DFT results

| Crystal | Space group | Functional | Volume [Å³/atom] |
|---|---|---|---|
| Fr2NbSeI5 | I4mm | HSE06 hybrid DFT | 45.6 |